PET-OMat-S (machine-learned potential) predicts that an atomically thin sheet of Br3CdCl3Ti (remark: doubtful: the cell and its end members may not have kept one structure) has a mixing enthalpy ΔH_mix with respect to CdTiCl6 and CdTiBr6 in the same 2D structure of -5.261 meV atom⁻¹.